Relaxed structures from a DFT study of these cases:
- an O vacancy with added Cl near the interface of orthorhombic Hf0.5Zr0.5O2(100) on amorphous Al2O3
- an O vacancy near the interface of orthorhombic Hf0.5Zr0.5O2(100) on amorphous Al2O3

They can include metastable forms and reference structures, such as a clean host or a free molecule. Learned potentials proposed many of the starting structures, and made any amorphous part.

A periodic cell (Al54ClHf25O180Zr25, charge -1), relaxed in r2SCAN:
285
Lattice="11.3069 0 0 0.0483 11.343 0 0 0 24.4208" pbc="T T T"
O 6.192 1.6 0.083
O 7.106 3.975 0.055
O 3.611 8.185 0.104
O 7.51 8.7 0.104
O 4.487 10.765 0.085
O 1.389 3.413 0.164
O 4.683 4.487 0.208
O 8.616 6.127 0.152
O 10.071 10.083 0.37
O 8.943 2.176 0.46
O 11.123 6.458 0.499
O 1.82 10.996 0.493
Zr 6.413 11.113 0.954
Zr 1.913 1.655 1.141
Zr 4.138 6.394 1.054
Zr 8.862 4.266 1.156
Zr 11.095 8.324 1.233
Hf 1.074 5.078 1.417
Hf 9.865 0.626 1.541
Hf 5.541 3.054 1.453
Hf 7.541 7.225 1.502
Hf 3.252 9.74 1.462
O 3.79 1.831 1.78
O 10.656 4.036 2.046
O 8.166 10.953 1.951
O 1.548 8.613 2.053
O 5.93 6.161 2.21
O 9.437 7.933 2.405
O 0.41 1.143 2.479
O 2.796 5.648 2.517
O 5.089 10.225 2.459
O 7.313 3.421 2.553
O 6.068 1.225 2.682
O 3.866 8.012 2.72
O 1.632 3.405 2.773
O 8.37 5.684 2.783
O 10.571 10.285 2.839
O 0.374 6.426 3.071
O 7.092 8.553 3.089
O 2.639 10.963 3.096
O 9.39 1.777 3.187
O 4.875 3.943 3.204
Zr 4.354 0.658 3.723
Zr 8.804 9.674 3.71
Zr 11.155 2.898 3.784
Zr 2.114 7.455 3.792
Zr 6.59 5.141 3.868
Hf 7.559 1.861 4.072
Hf 3.074 4.099 4.112
Hf 9.89 6.381 4.071
Hf 5.331 8.677 4.092
Hf 0.801 10.916 4.09
O 3.17 2.033 4.605
O 10.017 4.351 4.634
O 0.944 8.886 4.635
O 7.71 11.133 4.611
O 5.448 6.638 4.674
O 0.141 1.292 5.113
O 2.412 5.845 5.109
O 9.215 8.107 5.073
O 4.683 10.413 5.1
O 6.941 3.546 5.173
O 5.793 1.331 5.34
O 1.323 3.565 5.401
O 8.114 5.828 5.361
O 3.554 8.147 5.366
O 10.343 10.389 5.403
O 8.843 2.028 5.8
O 4.344 4.308 5.82
O 11.135 6.589 5.79
O 6.632 8.871 5.788
O 2.084 11.107 5.813
Zr 1.975 1.805 6.422
Zr 8.768 4.09 6.42
Zr 4.234 6.391 6.41
Zr 10.982 8.665 6.419
Zr 6.502 10.939 6.386
Hf 9.982 0.616 6.731
Hf 5.506 2.904 6.743
Hf 0.979 5.175 6.712
Hf 7.772 7.416 6.683
Hf 3.223 9.716 6.739
O 6.091 6.22 7.194
O 3.818 1.732 7.29
O 10.615 4.029 7.269
O 1.525 8.597 7.286
O 8.295 10.831 7.324
O 0.458 1.125 7.699
O 7.268 3.463 7.739
O 2.748 5.678 7.689
O 9.51 7.964 7.749
O 5.007 10.207 7.738
O 6.233 1.193 7.975
O 1.64 3.403 8.05
O 8.479 5.687 7.985
O 3.919 7.977 7.996
O 10.618 10.219 8.001
O 9.423 1.893 8.402
O 0.397 6.316 8.432
O 7.128 8.372 8.418
O 4.919 4.013 8.487
O 2.682 10.806 8.509
Zr 11.124 2.909 9.04
Zr 6.631 5.252 9.015
Zr 2.155 7.379 9.002
Zr 4.495 0.544 9.052
Zr 8.613 9.694 9.118
Hf 9.907 6.444 9.344
Hf 0.784 10.794 9.254
Hf 7.655 1.989 9.369
Hf 3.136 3.978 9.377
Hf 5.393 8.739 9.399
O 5.402 6.603 9.853
O 0.986 8.791 9.923
O 3.241 1.961 9.959
O 10.124 4.439 9.987
O 8.185 0.122 10.168
O 0.192 1.209 10.23
O 2.481 5.725 10.232
O 7.082 3.684 10.313
O 9.344 8.139 10.43
O 5.816 1.467 10.599
O 8.097 5.958 10.561
O 10.433 10.412 10.647
O 1.32 3.488 10.711
O 3.524 8.071 10.678
O 4.591 10.391 10.655
O 6.933 8.971 10.948
O 9.003 2.211 11.173
O 4.382 4.245 11.238
O 11.153 6.625 11.18
O 1.984 10.896 11.234
Zr 6.656 10.985 11.378
Zr 1.851 1.573 11.484
Zr 4.138 6.289 11.63
Zr 8.664 4.216 11.657
Zr 11.072 8.765 11.652
Hf 0.811 5.062 11.876
Hf 7.917 7.435 11.989
Hf 3.209 9.554 12.034
Hf 9.957 0.584 12.062
Hf 5.324 2.719 12.233
O 5.964 6.845 12.366
O 10.483 4.169 12.684
O 2.366 5.909 12.738
O 8.481 10.64 12.707
O 3.398 1.92 12.753
O 1.508 8.496 12.832
O 0.345 1.637 12.873
O 7.07 3.456 12.961
O 6.136 0.985 13.146
O 8.382 5.727 13.14
O 9.684 8.084 13.144
O 11.134 10.352 13.146
Cl 5.472 9.803 13.269
O 3.871 7.619 13.479
O 9.391 1.976 13.901
Al 10.938 2.952 13.921
O 1.365 3.842 13.919
Al 5.659 7.552 14.032
O 7.428 8.119 13.984
O 2.917 10.341 13.964
Al 2.147 7.119 14.077
Al 8.672 9.49 14.096
Al 2.857 2.839 14.172
O 4.395 3.716 14.152
Al 1.192 9.891 14.225
Al 7.871 2.706 14.33
O 0.332 6.368 14.512
Al 10.172 7.324 14.742
Al 6.339 0.315 14.789
Al 7.734 5.697 14.771
O 5.949 5.933 14.836
Al 4.46 5.061 15.234
Al 4.093 9.841 15.241
O 1.666 8.401 15.33
O 7.735 10.534 15.256
O 8.094 4.089 15.439
Al 0.956 4.92 15.408
O 2.769 5.757 15.387
O 10.04 9.019 15.42
O 6.938 1.792 15.477
O 2.314 2.055 15.547
O 10.805 3.827 15.601
O 5.182 8.391 15.585
O 0.785 10.939 15.676
O 8.959 6.546 15.783
O 5.026 11.265 15.837
Al 1.615 0.901 16.546
Al 10.985 9.951 16.607
Al 9.376 3.932 16.677
O 3.179 9.936 16.726
O 4.437 4.826 16.989
Al 2.165 8.596 17.028
Al 8.166 10.281 16.95
Al 6.102 8.114 17.081
Al 7.309 1.963 17.163
O 1.16 5.205 17.24
O 9.056 2.28 17.309
O 7.843 8.598 17.337
O 9.77 10.872 17.435
Al 2.919 5.63 17.481
O 6.642 6.42 17.451
Al 4.328 11.057 17.558
O 7.254 0.275 17.741
Al 8.562 6.847 17.673
O 0.417 1.343 17.787
O 3.101 7.35 17.794
O 0.672 9.151 17.841
O 2.789 0.722 17.879
O 6.437 3.178 17.925
Al 5.94 4.817 17.929
O 8.991 5.04 18.007
O 5.364 9.443 17.96
Al 10.051 1.141 18.281
O 10.316 7.129 18.289
Al 0.215 5.841 18.605
O 5.05 0.325 19.048
Al 1.616 1.103 19.193
O 3.105 5.34 19.315
Al 11.323 8.318 19.33
Al 6.881 0.122 19.461
O 1.214 6.999 19.49
Al 5.003 9.225 19.642
O 5.842 4.925 19.69
O 7.977 6.801 19.723
O 10.197 2.144 19.795
O 1.667 2.856 19.753
O 10.854 4.752 19.809
Al 3.059 7.229 19.77
O 8.813 0.204 19.93
O 5.001 7.48 19.861
O 3.22 9.202 19.852
Al 9.04 5.139 19.965
O 0.516 11.184 19.99
O 9.805 8.909 20.143
O 8.107 3.712 20.326
Al 3.049 3.882 20.258
Al 6.306 6.447 20.343
O 6.823 1.622 20.389
O 4.441 2.833 20.357
Al 0.082 3.219 20.433
O 6.428 10.036 20.367
O 2.733 0.549 20.525
Al 4.407 1.086 20.482
Al 6.27 3.368 20.494
Al 8.602 1.999 20.636
Al 10.24 10.593 20.66
Al 2.04 10.238 20.752
O 0.808 8.935 20.975
Al 8.894 7.698 21.154
O 9.307 5.994 21.577
O 3.037 7.172 21.798
O 2.512 4.304 21.942
O 4.979 0.298 21.981
O 7.731 8.709 22.04
O 0.218 2.766 22.133
O 6.409 6.256 22.079
Al 6.308 10.316 22.119
O 6.238 3.513 22.298
O 8.746 2.06 22.396
O 0.461 6.354 22.433
Al 0.264 8.11 22.418
O 2.769 10.095 22.417
O 10.276 10.585 22.406
O 5.285 8.898 22.536
Al 2.121 5.909 22.645
Al 3.584 8.556 22.802
Al 1.792 2.991 22.924
O 9.86 7.997 22.895
Al 3.617 0.136 23.126
Al 6.579 7.787 23.11
Al 10.05 6.002 23.3
O 2.733 1.613 23.381
Al 7.317 2.491 23.421
Al 10.182 2.473 23.419
Al 6.044 4.98 23.407
Al 8.835 9.592 23.411
O 7.434 10.888 23.376
O 10.025 4.227 23.768
O 0.809 8.945 23.828
Al 0.24 10.687 23.819
O 11.134 1.105 24.232
O 5.91 6.694 24.328
O 2.409 5.847 24.37

A periodic cell (Al54ClHf25O180Zr25, charge -1), relaxed in r2SCAN:
285
Lattice="11.3069 0 0 0.0483 11.343 0 0 0 24.4208" pbc="T T T"
O 7.114 3.962 0.026
O 6.197 1.597 0.077
O 3.613 8.181 0.107
O 7.513 8.696 0.108
O 4.495 10.76 0.09
O 1.388 3.408 0.163
O 4.69 4.481 0.208
O 8.618 6.122 0.154
O 10.076 10.073 0.372
O 8.987 2.179 0.495
O 11.128 6.455 0.502
O 1.832 10.989 0.495
Zr 6.425 11.112 0.952
Zr 1.92 1.654 1.139
Zr 8.863 4.258 1.149
Zr 4.148 6.393 1.051
Zr 11.106 8.319 1.238
Hf 1.08 5.079 1.415
Hf 9.882 0.621 1.543
Hf 5.549 3.054 1.453
Hf 7.553 7.224 1.505
Hf 3.266 9.737 1.468
O 3.796 1.831 1.786
O 8.176 10.956 1.949
O 1.566 8.606 2.046
O 10.66 4.048 2.051
O 5.939 6.165 2.211
O 9.447 7.933 2.413
O 0.424 1.149 2.486
O 7.319 3.423 2.546
O 2.803 5.654 2.519
O 5.103 10.231 2.471
O 6.074 1.233 2.687
O 3.887 8.013 2.718
O 1.641 3.41 2.773
O 8.378 5.684 2.788
O 10.59 10.285 2.84
O 0.381 6.434 3.074
O 7.109 8.554 3.097
O 2.657 10.962 3.106
O 9.402 1.773 3.201
O 4.881 3.948 3.201
Zr 4.365 0.666 3.729
Zr 8.815 9.694 3.716
Zr 11.152 2.918 3.777
Zr 2.134 7.452 3.783
Zr 6.601 5.149 3.869
Hf 7.57 1.867 4.074
Hf 3.082 4.11 4.112
Hf 9.889 6.403 4.07
Hf 5.351 8.685 4.093
Hf 0.816 10.928 4.095
O 3.177 2.043 4.622
O 10.005 4.365 4.63
O 0.964 8.894 4.613
O 7.709 11.15 4.6
O 5.461 6.638 4.676
O 0.161 1.314 5.126
O 2.425 5.854 5.116
O 9.23 8.134 5.084
O 4.7 10.424 5.12
O 6.944 3.558 5.176
O 5.795 1.342 5.359
O 1.311 3.594 5.389
O 8.114 5.869 5.375
O 3.586 8.142 5.354
O 10.378 10.412 5.389
O 8.858 2.058 5.8
O 4.352 4.314 5.821
O 11.136 6.596 5.788
O 6.636 8.888 5.794
O 2.089 11.106 5.846
Zr 1.946 1.839 6.406
Zr 8.771 4.123 6.41
Zr 4.26 6.396 6.414
Zr 11.041 8.682 6.389
Zr 6.513 10.961 6.425
Hf 10 0.649 6.714
Hf 0.991 5.202 6.717
Hf 7.792 7.477 6.71
Hf 3.291 9.703 6.725
Hf 5.512 2.904 6.76
O 6.121 6.315 7.221
O 1.576 8.51 7.211
O 8.365 10.834 7.245
O 3.751 1.756 7.343
O 10.616 4.037 7.271
O 0.464 1.172 7.745
O 7.275 3.474 7.729
O 2.757 5.715 7.698
O 9.573 7.987 7.749
O 5.076 10.246 7.806
O 6.141 1.215 8.004
O 1.679 3.445 8.03
O 8.483 5.725 7.992
O 3.961 7.985 7.991
O 10.737 10.256 7.982
O 9.416 1.84 8.43
O 4.931 4.123 8.438
O 7.205 8.56 8.444
O 0.403 6.302 8.461
O 2.699 10.605 8.505
Zr 11.148 2.907 9.021
Zr 6.647 5.268 9.019
Zr 2.145 7.47 8.987
Zr 8.973 9.713 9.023
Zr 4.177 0.609 9.088
Hf 7.601 1.941 9.333
Hf 3.151 4.143 9.339
Hf 9.918 6.391 9.375
Hf 5.425 8.709 9.413
Hf 0.887 10.975 9.379
O 5.434 6.674 9.845
O 7.831 11.214 9.804
O 0.96 8.836 9.922
O 10.054 4.368 9.982
O 3.633 2.295 10.202
O 2.502 5.836 10.236
O 7.046 3.671 10.273
O 11.302 1.311 10.426
O 9.335 8.134 10.41
O 1.345 3.567 10.625
O 8.085 5.936 10.577
O 4.735 10.444 10.564
O 10.351 10.45 10.602
O 5.915 1.402 10.703
O 3.54 8.166 10.665
O 6.839 9.004 11.011
O 8.743 1.97 11.198
O 11.141 6.614 11.201
Zr 1.925 1.67 11.322
O 4.445 4.431 11.262
O 1.939 10.881 11.312
Zr 6.837 11.073 11.54
Zr 11.07 8.784 11.637
Zr 8.585 4.155 11.672
Zr 4.116 6.392 11.656
Hf 0.806 5.058 11.905
Hf 7.886 7.457 11.974
Hf 3.215 9.621 12.046
Hf 5.216 2.775 12.088
Hf 10.105 0.675 12.152
O 5.957 6.855 12.385
O 10.46 4.104 12.621
O 2.361 5.941 12.742
O 8.524 10.629 12.689
O 3.454 1.831 12.751
O 1.518 8.509 12.824
O 6.978 3.524 12.91
O 0.42 1.641 12.952
O 8.388 5.729 13.113
O 9.671 8.083 13.121
O 11.13 10.341 13.137
O 6.436 1.082 13.273
Cl 5.441 9.931 13.281
O 3.877 7.673 13.493
O 9.358 1.974 13.838
Al 10.93 2.953 13.922
O 1.357 3.869 13.889
O 7.404 8.178 13.941
Al 5.67 7.555 14.045
O 2.909 10.337 13.998
Al 2.82 2.781 14.121
O 4.334 3.705 14.114
Al 2.141 7.134 14.082
Al 8.684 9.486 14.096
Al 7.702 2.534 14.201
Al 1.189 9.886 14.226
O 0.31 6.354 14.49
Al 7.707 5.58 14.722
Al 10.126 7.281 14.708
O 5.937 5.917 14.827
Al 6.345 0.303 14.883
Al 4.44 5.03 15.207
O 1.647 8.392 15.335
Al 4.08 9.824 15.264
O 7.761 10.532 15.276
O 8.068 3.979 15.352
Al 0.955 4.913 15.394
O 2.765 5.77 15.384
O 10.031 8.981 15.412
O 2.267 2.071 15.538
O 6.889 1.79 15.577
O 10.794 3.819 15.577
O 5.2 8.399 15.583
O 8.904 6.494 15.738
O 0.766 10.923 15.679
O 5.005 11.247 15.874
Al 1.598 0.9 16.537
Al 9.332 3.893 16.614
Al 10.976 9.915 16.602
O 3.167 9.905 16.749
O 4.43 4.787 16.969
Al 2.15 8.567 17.034
Al 8.169 10.259 16.974
Al 6.098 8.095 17.087
Al 7.303 1.958 17.231
O 1.157 5.184 17.223
O 9.051 2.263 17.323
O 7.842 8.569 17.329
O 9.775 10.845 17.45
Al 2.917 5.606 17.466
O 6.617 6.401 17.456
Al 8.545 6.805 17.637
Al 4.309 11.034 17.579
O 7.258 0.249 17.772
O 0.411 1.34 17.786
O 3.096 7.325 17.793
O 0.656 9.118 17.841
O 2.777 0.712 17.87
Al 5.917 4.801 17.936
O 6.425 3.155 18.034
O 8.953 5.003 17.962
O 5.362 9.421 17.969
Al 10.052 1.126 18.279
O 10.299 7.09 18.27
Al 0.206 5.81 18.586
O 5.039 0.293 19.065
Al 1.607 1.087 19.19
O 3.096 5.317 19.303
Al 11.306 8.284 19.324
Al 6.878 0.089 19.486
O 1.199 6.968 19.483
Al 4.99 9.209 19.648
O 5.814 4.926 19.697
O 7.967 6.772 19.721
O 10.189 2.104 19.81
O 1.653 2.838 19.758
O 10.831 4.72 19.78
Al 3.049 7.206 19.763
O 3.205 9.184 19.845
Al 9.024 5.117 19.946
O 4.986 7.466 19.869
O 8.794 0.17 19.963
O 0.508 11.161 19.982
O 9.796 8.88 20.137
O 4.427 2.81 20.336
O 8.102 3.685 20.318
Al 3.04 3.863 20.252
Al 6.296 6.438 20.344
O 6.813 1.593 20.411
Al 0.066 3.199 20.43
Al 6.259 3.346 20.437
O 6.414 10.007 20.384
O 2.721 0.53 20.523
Al 4.394 1.068 20.49
Al 8.593 1.971 20.65
Al 2.028 10.218 20.747
Al 10.236 10.565 20.658
O 0.798 8.912 20.97
Al 8.886 7.672 21.15
O 9.31 5.971 21.567
O 3.031 7.158 21.797
O 2.508 4.288 21.94
O 4.966 0.287 21.991
O 7.736 8.693 22.044
O 0.205 2.757 22.135
O 6.412 6.253 22.079
Al 6.295 10.307 22.13
O 6.207 3.515 22.262
O 8.729 2.054 22.414
O 0.461 6.336 22.435
Al 0.264 8.092 22.418
O 2.763 10.08 22.415
O 10.276 10.563 22.406
O 5.281 8.885 22.546
Al 2.122 5.892 22.645
Al 3.579 8.54 22.802
Al 1.781 2.979 22.921
O 9.86 7.975 22.895
Al 3.604 0.12 23.136
Al 6.582 7.779 23.112
Al 10.049 5.992 23.293
O 2.728 1.605 23.382
Al 7.263 2.497 23.367
Al 10.174 2.465 23.432
Al 6.04 4.976 23.392
Al 8.839 9.578 23.408
O 7.431 10.876 23.377
O 10.028 4.222 23.77
O 0.811 8.933 23.826
Al 0.243 10.673 23.816
O 11.144 1.09 24.225
O 5.912 6.686 24.326
O 2.418 5.839 24.37

A periodic cell (Al54ClHf25O180Zr25, charge +1), relaxed in r2SCAN:
285
Lattice="11.3069 0 0 0.0483 11.343 0 0 0 24.4208" pbc="T T T"
O 6.195 1.585 0.084
O 7.102 3.957 0.053
O 8.611 6.121 0.149
O 3.619 8.18 0.11
O 7.504 8.702 0.113
O 4.485 10.767 0.095
O 1.383 3.401 0.168
O 4.684 4.477 0.212
O 10.074 10.083 0.377
O 8.958 2.17 0.476
O 11.118 6.446 0.513
O 1.805 10.982 0.527
Zr 6.422 11.087 0.926
Zr 4.136 6.383 1.042
Zr 1.907 1.641 1.138
Zr 8.859 4.258 1.137
Zr 11.093 8.32 1.22
Hf 5.536 3.037 1.445
Hf 1.069 5.066 1.409
Hf 9.868 0.617 1.537
Hf 7.535 7.216 1.49
Hf 3.245 9.731 1.455
O 3.783 1.815 1.802
O 8.166 10.943 1.96
O 10.646 4.032 2.059
O 1.542 8.596 2.059
O 5.917 6.168 2.217
O 9.432 7.922 2.409
O 0.406 1.136 2.495
O 2.789 5.64 2.524
O 5.082 10.214 2.473
O 7.303 3.413 2.553
O 6.065 1.213 2.684
O 3.858 8 2.727
O 1.626 3.394 2.775
O 8.36 5.674 2.783
O 10.573 10.271 2.848
O 0.367 6.407 3.092
O 7.085 8.538 3.101
O 2.639 10.941 3.12
O 9.386 1.763 3.203
O 4.868 3.934 3.208
Zr 4.347 0.65 3.706
Zr 8.793 9.666 3.687
Zr 11.137 2.898 3.768
Zr 6.577 5.137 3.848
Zr 2.107 7.436 3.774
Hf 7.548 1.854 4.049
Hf 3.061 4.096 4.096
Hf 9.87 6.383 4.051
Hf 5.316 8.67 4.075
Hf 0.798 10.904 4.085
O 3.163 2.029 4.621
O 9.988 4.35 4.643
O 0.936 8.866 4.638
O 7.705 11.125 4.608
O 5.427 6.626 4.684
O 0.14 1.286 5.128
O 2.402 5.837 5.124
O 9.205 8.106 5.081
O 4.678 10.405 5.128
O 6.929 3.542 5.173
O 5.789 1.321 5.344
O 1.295 3.567 5.392
O 8.081 5.846 5.37
O 3.542 8.146 5.381
O 10.361 10.38 5.417
O 8.834 2.034 5.81
O 4.331 4.309 5.83
O 11.117 6.579 5.8
O 6.609 8.861 5.798
O 2.075 11.086 5.843
Zr 1.943 1.799 6.386
Zr 8.743 4.102 6.385
Zr 4.221 6.387 6.394
Zr 11.004 8.639 6.376
Zr 6.508 10.919 6.364
Hf 9.971 0.625 6.697
Hf 5.484 2.896 6.708
Hf 0.965 5.168 6.7
Hf 7.754 7.436 6.686
Hf 3.262 9.713 6.741
O 6.074 6.278 7.235
O 3.783 1.72 7.287
O 10.584 4.017 7.278
O 1.531 8.597 7.293
O 8.326 10.806 7.266
O 0.449 1.113 7.739
O 7.245 3.444 7.733
O 2.728 5.676 7.709
O 9.511 7.962 7.754
O 5.056 10.219 7.818
O 6.157 1.172 7.985
O 1.617 3.401 8.025
O 8.446 5.69 7.991
O 3.902 7.98 8.012
O 10.644 10.2 8.024
O 9.402 1.825 8.435
O 4.898 4 8.48
O 0.365 6.308 8.453
O 7.152 8.513 8.45
O 2.683 10.807 8.532
Zr 4.398 0.606 9.018
Zr 11.1 2.909 9.003
Zr 6.613 5.22 9.01
Zr 2.112 7.398 8.989
Zr 8.848 9.677 9.045
Hf 7.589 1.958 9.314
Hf 3.099 4.03 9.335
Hf 0.796 10.834 9.274
Hf 9.861 6.412 9.351
Hf 5.385 8.615 9.42
O 5.346 6.582 9.833
O 7.785 11.245 9.837
O 3.179 1.975 9.912
O 0.935 8.819 9.936
O 10.059 4.397 9.983
O 2.435 5.745 10.232
O 0.133 1.22 10.3
O 7.042 3.656 10.301
O 9.313 8.132 10.426
O 5.769 1.426 10.634
O 8.044 5.957 10.576
O 4.744 10.381 10.563
O 1.293 3.5 10.679
O 3.497 8.094 10.686
O 10.344 10.441 10.651
O 6.85 8.952 11.002
O 8.829 2.027 11.123
O 4.316 4.215 11.233
O 11.103 6.64 11.21
O 2.004 10.923 11.226
Zr 1.853 1.618 11.474
Zr 6.705 11.02 11.52
Zr 8.605 4.195 11.646
Zr 4.061 6.269 11.636
Zr 11.021 8.735 11.628
Hf 0.777 5.056 11.874
Hf 3.234 9.576 12.046
Hf 10.027 0.731 12.063
Hf 7.818 7.399 12.086
Hf 5.291 2.725 12.255
O 5.88 6.74 12.355
O 10.465 4.088 12.607
O 8.503 10.767 12.622
O 3.377 1.863 12.745
O 2.305 5.95 12.724
O 1.459 8.607 12.826
O 0.397 1.629 12.927
O 7.056 3.4 12.939
O 8.408 5.646 13.1
O 6.113 0.918 13.155
O 9.609 8.163 13.204
Cl 5.566 9.684 13.305
O 10.95 10.365 13.319
O 3.815 7.644 13.445
O 9.402 2.009 13.855
Al 10.952 2.986 13.94
O 1.349 3.866 13.857
Al 9.267 9.852 14.027
O 2.957 10.349 13.957
Al 2.81 2.817 14.14
O 4.367 3.636 14.126
Al 2.137 7.107 14.11
Al 5.555 7.396 14.079
O 7.34 7.669 14.127
Al 1.221 9.884 14.277
Al 7.897 2.782 14.351
O 0.336 6.399 14.506
Al 6.46 0.264 14.79
O 5.843 5.787 14.842
Al 7.692 5.873 14.754
Al 10.177 7.357 14.803
Al 4.136 9.818 15.242
O 7.968 10.535 15.163
Al 4.405 4.934 15.277
O 2.754 5.711 15.348
O 1.738 8.404 15.345
O 7.01 1.773 15.446
O 8.082 4.18 15.406
Al 0.972 4.94 15.42
O 10.219 9.039 15.48
O 2.264 2.139 15.56
O 10.809 3.864 15.575
O 5.134 8.322 15.593
O 0.853 10.961 15.698
O 9.038 6.518 15.834
O 5.14 11.198 15.826
Al 1.674 0.933 16.563
Al 9.358 4.015 16.643
O 3.219 9.953 16.72
Al 11.103 9.981 16.702
Al 8.259 10.261 16.911
O 4.401 4.757 17.03
Al 7.358 1.95 17.145
Al 6.127 8.1 17.059
Al 2.246 8.584 17.057
O 9.101 2.319 17.247
O 1.173 5.202 17.255
O 7.873 8.599 17.306
O 6.663 6.409 17.412
O 9.838 10.891 17.457
Al 2.925 5.594 17.567
Al 4.389 11.046 17.553
O 7.325 0.251 17.705
Al 8.592 6.854 17.696
O 0.477 1.349 17.797
O 3.143 7.316 17.811
O 2.856 0.743 17.869
O 6.475 3.175 17.868
Al 5.959 4.805 17.901
O 0.77 9.15 17.897
O 9.008 5.05 18.034
O 5.387 9.416 17.954
Al 10.101 1.201 18.227
O 10.351 7.142 18.305
Al 0.224 5.833 18.626
O 5.114 0.328 19.016
Al 1.676 1.092 19.207
Al 6.934 0.095 19.442
O 3.125 5.324 19.369
Al 0.062 8.306 19.363
O 1.243 6.973 19.511
Al 5.028 9.194 19.637
O 5.882 4.911 19.663
O 7.989 6.813 19.714
O 10.197 2.122 19.777
O 1.686 2.836 19.777
O 10.868 4.733 19.822
Al 3.083 7.214 19.81
O 5.016 7.456 19.875
O 3.247 9.184 19.86
O 8.801 0.175 19.984
Al 9.055 5.123 19.973
O 0.562 11.187 20.014
O 9.843 8.908 20.156
O 8.126 3.696 20.339
Al 3.067 3.856 20.291
Al 6.326 6.429 20.34
O 6.828 1.613 20.365
O 4.468 2.825 20.354
Al 0.089 3.192 20.431
O 6.443 10.018 20.354
O 2.804 0.527 20.514
Al 4.481 1.076 20.464
Al 6.289 3.363 20.488
Al 8.607 1.972 20.641
Al 10.266 10.6 20.663
Al 2.074 10.231 20.759
O 0.846 8.922 20.991
Al 8.905 7.702 21.141
O 9.314 6 21.573
O 3.055 7.158 21.816
O 5.024 0.293 21.982
O 2.522 4.285 21.967
O 7.747 8.71 22.046
O 0.215 2.744 22.134
O 6.426 6.243 22.078
Al 6.342 10.297 22.104
O 6.237 3.505 22.293
O 8.745 2.045 22.405
O 0.466 6.349 22.445
Al 0.274 8.108 22.426
O 2.788 10.096 22.43
O 10.301 10.575 22.413
O 5.301 8.894 22.542
Al 2.125 5.896 22.649
Al 3.601 8.553 22.804
Al 1.79 2.97 22.928
O 9.87 7.991 22.918
Al 3.652 0.14 23.107
Al 6.588 7.775 23.106
Al 10.054 6.001 23.292
O 2.734 1.593 23.396
Al 7.303 2.478 23.403
Al 10.183 2.463 23.42
Al 6.049 4.97 23.4
Al 8.852 9.586 23.408
O 7.449 10.881 23.382
O 10.027 4.221 23.769
O 0.821 8.939 23.84
Al 0.251 10.681 23.821
O 11.144 1.099 24.242
O 5.914 6.683 24.327
O 2.406 5.838 24.379
